Computed values

According to r2SCAN+rVV10 shifted to the HSE06 gap, K4CdAsP in R3m has a n_o(589 nm) of 2.49 and a n_c(589 nm) of 3.48.

At the r2SCAN shifted to the HSE06 gap + SOC level, tetragonal SrMg2Bi2 in I4/mmm shows a n_o(589 nm) of 4.45 and a n_c(589 nm) of 4.54.

According to r2SCAN+U shifted to the HSE06 gap, monoclinic Ca12Co7FeO24 in P2 has a real part of the refractive index for E ∥ b at 589 nm of 2.12, an index of refraction at 34° to the a-axis for a wavelength of 589 nm of 2.12 and a refractive index at 37° from [001] at a wavelength of 589 nm of 2.42.

At the r2SCAN shifted to the HSE06 gap level, monoclinic Cs2RbKV2O7 in C2/m shows a refractive index at 36° from [001] at a wavelength of 589 nm of 1.75, a real part of the refractive index for E ∥ b at 589 nm of 1.84 and an index of refraction at 23° to the a-axis for a wavelength of 589 nm of 1.85.

At the r2SCAN shifted to the HSE06 gap level, monoclinic YScO2Te in P21/m shows an index of refraction for 589 nm light polarized perpendicular to the bc-plane of 2.52, a real part of the refractive index for E ∥ b at 589 nm of 2.57 and a n_c(589 nm) of 2.73.

According to r2SCAN+rVV10 shifted to the HSE06 gap, tetragonal Li2AgAsSe4 in I-4 has a n_o(589 nm) of 3.07 and a n_c(589 nm) of 3.41.

According to r2SCAN+rVV10 shifted to the HSE06 gap, orthorhombic CsTl4Br5 in Immm has a n_a(589 nm) of 2.17, a real part of the refractive index for E ∥ b at 589 nm of 2.16 and a n_c(589 nm) of 2.16.

According to r2SCAN shifted to the HSE06 gap, Sr2NdTaO6 in P21/c has a refractive index n for 589 nm light polarised normal to (001) of 2.00, a real part of the refractive index for E ∥ b at 589 nm of 2.01 and a n_a(589 nm) of 2.01.

According to r2SCAN+U shifted to the HSE06 gap, rhombohedral K2Co(OH)6 in R-3 has a n_o(589 nm) of 1.87 and a n_c(589 nm) of 1.91.

According to r2SCAN+rVV10 shifted to the HSE06 gap, Pb2Sb2Te5 in P-3m1 has a n_o(589 nm) of 5.45 and a n_c(589 nm) of 7.50.

According to r2SCAN+rVV10 shifted to the HSE06 gap, rhombohedral NaBiSeS in R3m has a n_o(589 nm) of 3.63 and a n_c(589 nm) of 3.26.

According to r2SCAN+rVV10 shifted to the HSE06 gap, monoclinic Ba2Ag2NpS5 in C2/m has an index of refraction at 5° to the a-axis for a wavelength of 589 nm of 2.63, a real part of the refractive index for E ∥ b at 589 nm of 2.71 and a refractive index n for 589 nm light polarised almost normal to the a–b plane of 2.79.

According to r2SCAN shifted to the HSE06 gap, monoclinic SrMo2O4(AsO4)2 in P21/c has an index of refraction at 3° to the a-axis for a wavelength of 589 nm of 1.94, a real part of the refractive index for E ∥ b at 589 nm of 1.97 and a refractive index n for 589 nm light polarised almost normal to the a–b plane of 2.07.

At the r2SCAN shifted to the HSE06 gap level, orthorhombic AgCdVO4 in Pnma shows a n_a(589 nm) of 2.15, a real part of the refractive index for E ∥ b at 589 nm of 2.29 and a n_c(589 nm) of 2.21.

At the r2SCAN shifted to the HSE06 gap level, Cs2Pd(SeO3)2 in C2/m shows an index of refraction at 51° to the a-axis for a wavelength of 589 nm of 1.77, a refractive index at 20° from [001] at a wavelength of 589 nm of 1.79 and a real part of the refractive index for E ∥ b at 589 nm of 1.99.

At the r2SCAN shifted to the HSE06 gap level, hexagonal chromium dinitride in P63/mmc shows a n_o(589 nm) of 5.77 and a n_c(589 nm) of 5.50.

At the r2SCAN+rVV10 shifted to the HSE06 gap level, monoclinic Rb3Ce2AcSe6 in C2/m shows a refractive index n for 589 nm light polarised normal to (001) of 2.01, a real part of the refractive index for E ∥ b at 589 nm of 2.11 and a n_a(589 nm) of 2.11.

According to r2SCAN shifted to the HSE06 gap, monoclinic Sr2GeAsN in P21/m has a refractive index at 11° from [001] at a wavelength of 589 nm of 3.05, an index of refraction at 29° to the a-axis for a wavelength of 589 nm of 3.89 and a real part of the refractive index for E ∥ b at 589 nm of 4.16.

According to r2SCAN shifted to the HSE06 gap + SOC, tetragonal In2PoS2 in I41md has a n_o(589 nm) of 2.92 and a n_c(589 nm) of 3.00.

At the r2SCAN+rVV10 shifted to the HSE06 gap level, monoclinic Ba2SiTe4 in P21/m shows a refractive index (589 nm, nearly ⊥ bc plane) of 2.83, a real part of the refractive index for E ∥ b at 589 nm of 2.86 and a refractive index at 9° from [001] at a wavelength of 589 nm of 2.91.

At the r2SCAN shifted to the HSE06 gap level, NaAl2O2(PO4) in C2/c shows a n_a(589 nm) of 1.56, a real part of the refractive index for E ∥ b at 589 nm of 1.57 and a refractive index n for 589 nm light polarised normal to (001) of 1.58.

At the r2SCAN shifted to the HSE06 gap level, InNbO4 in Cmmm shows a n_a(589 nm) of 2.31, a real part of the refractive index for E ∥ b at 589 nm of 2.06 and a n_c(589 nm) of 2.32.

At the r2SCAN+U+rVV10 shifted to the HSE06 gap level, trigonal Cs2LiCrI6 in P-3m1 shows a n_o(589 nm) of 2.40 and a n_c(589 nm) of 2.27.

According to r2SCAN shifted to the HSE06 gap, monoclinic rhodium trifluoride in C2/c has a real part of the refractive index for E ∥ b at 589 nm of 2.20, a refractive index at 7° from [001] at a wavelength of 589 nm of 2.24 and a refractive index (589 nm, nearly ⊥ bc plane) of 2.70.

At the r2SCAN+rVV10 shifted to the HSE06 gap level, tetragonal NaBaSeF in P4/nmm shows a n_o(589 nm) of 2.06 and a n_c(589 nm) of 2.02.

According to r2SCAN shifted to the HSE06 gap, NaSr2ReN4 in P21/m has a real part of the refractive index for E ∥ b at 589 nm of 2.31, a refractive index n for 589 nm light polarised almost normal to the a–b plane of 2.37 and an index of refraction at 5° to the a-axis for a wavelength of 589 nm of 2.42.

According to r2SCAN shifted to the HSE06 gap, orthorhombic Cs2Li3AlO4 in Ibam has a n_a(589 nm) of 1.74, a real part of the refractive index for E ∥ b at 589 nm of 1.74 and a n_c(589 nm) of 1.78.

At the r2SCAN+rVV10 shifted to the HSE06 gap level, triclinic C38H34N6 in P-1 shows an index of refraction at 24° to the a-axis for a wavelength of 589 nm of 1.75, a refractive index for 589 nm light polarised at an angle of 23° to the b-axis of 2.09 and a refractive index at 39° from [001] at a wavelength of 589 nm of 4.75.

According to r2SCAN shifted to the HSE06 gap, tetragonal Ba2ScO3Br in P4/nmm has a n_o(589 nm) of 1.96 and a n_c(589 nm) of 1.99.

According to r2SCAN+rVV10 shifted to the HSE06 gap, monoclinic C8H17NO2 in P21 has a refractive index n for 589 nm light polarised almost normal to the a–b plane of 1.58, an index of refraction at 7° to the a-axis for a wavelength of 589 nm of 1.59 and a real part of the refractive index for E ∥ b at 589 nm of 1.62.

According to r2SCAN+rVV10 shifted to the HSE06 gap, orthorhombic SrLaCuTe2Se in Cmcm has a n_a(589 nm) of 3.22, a real part of the refractive index for E ∥ b at 589 nm of 3.34 and a n_c(589 nm) of 3.19.

When NaB(OH)4 (P-1) is measured, the refractive index is 1.473 (at 589 nm, middle principal value). At the r2SCAN shifted to the HSE06 gap level, orthorhombic sodium tetrahydroxyborate in P212121 shows a n_a(589 nm) of 1.49, a real part of the refractive index for E ∥ b at 589 nm of 1.50 and a n_c(589 nm) of 1.51.